Calculated properties

At the LDA level, cubic SrVO3 (applied [110]–[001] shear of +4.5%) (remark: doubtful) shows an E_strained − E_unstrained of 8.661 meV atom⁻¹ and a τ of 5.702 GPa.
At the PET-OMat-S (machine-learned potential) level, HfCoSi in Pnma (-2.4% biaxial strain parallel to (001)) shows an E_strained − E_unstrained of 14.75 meV atom⁻¹ and an average in-plane stress (tensile positive) of -6.932 GPa.
At the PET-OMat-S (machine-learned potential) level, Co3NiCu2 in P4mm (+0.5% biaxial strain parallel to (001)) shows an E_strained − E_unstrained of 0.341 meV atom⁻¹ and an average in-plane stress (tensile positive) of 0.967 GPa.
According to PBEsol, UNi5 in F-43m ((111) in-plane biaxial strain of +4.5%, no out-of-plane cell relaxation) has an E_strained − E_unstrained of 67.17 meV atom⁻¹ and an average in-plane stress (tensile positive) of 17.25 GPa.
At the PBEsol level, MnFe4Al3 in P4/mmm (+2% uniaxial strain parallel to [001]) (remark: doubtful) shows an E_strained − E_unstrained of 2.951 meV atom⁻¹.
At the PET-OMat-S (machine-learned potential) level, CoIn2TiO6 in R3 (+1.5% biaxial strain parallel to (0001)) shows an E_strained − E_unstrained of 5.250 meV atom⁻¹ and an average in-plane stress (tensile positive) of 4.564 GPa.
At the MACE-MPA-0 (machine-learned potential) level, LiAgC2 in P-6m2 (+1.5% biaxial strain parallel to (0001)) shows an E_strained − E_unstrained of 2.927 meV atom⁻¹ and an average in-plane stress (tensile positive) of 1.686 GPa.
According to PBEsol, Zn4Cu3 in I4/mmm (+3% uniaxial strain along [110]) (remark: doubtful) has an E_strained − E_unstrained of 5.270 meV atom⁻¹.
According to r2SCAN, Bi2Se3 in P31c (+1% biaxial strain in the (10-10) plane) has an E_strained − E_unstrained of 0.733 meV atom⁻¹ and an average in-plane stress (tensile positive) of 0.404 GPa.
At the rev-vdW-DF2 level, As2O3 in R3m (-2% uniaxial strain parallel to [1-100]) (remark: doubtful: it relaxed to a cell whose proportions differ from the given one's by over 8%) shows an E_strained − E_unstrained of 2.689 meV atom⁻¹ and a uniaxial tensile stress (negative in compression) of -2.246 GPa.
According to PET-OMat-S (machine-learned potential), ordered In0.2Ga0.2Al0.6Sb in R3m (+1.5% biaxial strain parallel to (0001)) has an E_strained − E_unstrained of 4.117 meV atom⁻¹ and an average in-plane stress (tensile positive) of 1.379 GPa.
At the r2SCAN+D3(BJ) level, GaAs5Se6Te3 in P3m1 ((0001) in-plane biaxial strain of +3%, no out-of-plane cell relaxation) shows an E_strained − E_unstrained of 17.09 meV atom⁻¹ and an average in-plane stress (tensile positive) of 3.582 GPa.
According to EAM (force field), Co2Pt2Ni3 in C2/m (+1.6% uniaxial strain along [010]) has an E_strained − E_unstrained of 0.848 meV atom⁻¹ and a uniaxial tensile stress (negative in compression) of 1.497 GPa.
According to rVV10, C5H4N2Se2 in P21/m (+2% biaxial strain in the (010) plane) (remark: doubtful: the cells may be in different spin or electronic states, so their differences needn't come from the stated change) has an E_strained − E_unstrained of 1.792 meV atom⁻¹ and an average in-plane stress (tensile positive) of 0.982 GPa.
At the SevenNet-0 (machine-learned potential) level, cubic LaAlO3 in Pm-3m (+1% biaxial strain in the (001) plane) shows an E_strained − E_unstrained of 2.240 meV atom⁻¹ and an average in-plane stress (tensile positive) of 3.195 GPa.
According to EAM (force field), Ti3Cu in Pm-3m (+1% biaxial strain in the (110) plane) has an E_strained − E_unstrained of 1.873 meV atom⁻¹ and an average in-plane stress (tensile positive) of 1.817 GPa.
At the PBEsol level, ordered Cd0.8Hg0.2O in C2/m ((001) in-plane biaxial strain of +3.6%, no out-of-plane cell relaxation) shows an E_strained − E_unstrained of 28.52 meV atom⁻¹ and an average in-plane stress (tensile positive) of 8.944 GPa.
According to rigid-ion Morse (force field), NiTiO3 in R32 (-3% biaxial strain in the (0001) plane) (remark: not the ground state) has an E_strained − E_unstrained of 24.63 meV atom⁻¹ and an average in-plane stress (tensile positive) of -13.40 GPa.
According to PET-OMat-S (machine-learned potential), HfCuIn in P-62m (+1.5% biaxial strain parallel to (0001)) has an E_strained − E_unstrained of 3.651 meV atom⁻¹ and an average in-plane stress (tensile positive) of 1.550 GPa.
At the SevenNet-0 (machine-learned potential) level, Zr6CN5 in C2/m (+2% [010] uniaxial strain, lateral dimensions fixed) shows an E_strained − E_unstrained of 5.674 meV atom⁻¹ and a uniaxial tensile stress (negative in compression) of 7.162 GPa.
According to CHGNet 0.3.0 (machine-learned potential), MgHf4TiNi6 in Imm2 (-0.5% biaxial strain parallel to (001)) has an E_strained − E_unstrained of 0.277 meV atom⁻¹ and an average in-plane stress (tensile positive) of -0.552 GPa.
At the LDA level, SrPbGe2O6 in Fm-3m (+1.5% uniaxial strain along [111]) shows an E_strained − E_unstrained of 2.676 meV atom⁻¹ and a uniaxial tensile stress (negative in compression) of 5.220 GPa.
According to MACE-MPA-0 (machine-learned potential), potarite (PdHg) in P4/mmm (applied [100]–[001] shear of +3%) has an E_strained − E_unstrained of 2.634 meV atom⁻¹ and a τ of 1.558 GPa.
At the PET-MAD-S 1.6 (machine-learned potential) level, M'-LuTaO4 (-2% biaxial strain parallel to (100)) shows an E_strained − E_unstrained of 8.591 meV atom⁻¹ and an average in-plane stress (tensile positive) of -5.944 GPa.
At the MACE-MPA-0 (machine-learned potential) level, KNaTa2O6 in Amm2 (+3% biaxial strain in the (001) plane) shows an E_strained − E_unstrained of 23.89 meV atom⁻¹ and an average in-plane stress (tensile positive) of 9.550 GPa.
According to PBEsol, anatase (TiO2) (applied [001]–[110] shear of +1.5%) has an E_strained − E_unstrained of 0.371 meV atom⁻¹ and a τ of 0.685 GPa.
According to PET-OMat-S (machine-learned potential), AgZnTe2 in I-42d (+3% uniaxial strain parallel to [110]) has an E_strained − E_unstrained of 2.528 meV atom⁻¹ and a uniaxial tensile stress (negative in compression) of 0.858 GPa.
At the r2SCAN level, NaBiS2 in I4_1/amd (+0.5% uniaxial strain parallel to [110]) shows an E_strained − E_unstrained of 0.115 meV atom⁻¹ and a uniaxial tensile stress (negative in compression) of 0.382 GPa.
According to PBEsol, Ba2ScTaO6 in P4/mmm (-1% uniaxial strain parallel to [001]) has an E_strained − E_unstrained of 1.187 meV atom⁻¹ and a uniaxial tensile stress (negative in compression) of -2.547 GPa.
According to PBEsol, MgFePd6 in P4/mmm (-2% biaxial strain in the (001) plane) has an E_strained − E_unstrained of 6.446 meV atom⁻¹ and an average in-plane stress (tensile positive) of -3.889 GPa.
At the MACE-MPA-0 (machine-learned potential) level, Cu4AlGa2BS8 in C2 (-1% biaxial strain parallel to (001)) shows an E_strained − E_unstrained of 1.607 meV atom⁻¹ and an average in-plane stress (tensile positive) of -1.460 GPa.
At the PBEsol level, Ti3Si5C8 in P3m1 ((11-20) in-plane biaxial strain of +2%, no out-of-plane cell relaxation) shows an E_strained − E_unstrained of 12.18 meV atom⁻¹ and an average in-plane stress (tensile positive) of 8.847 GPa.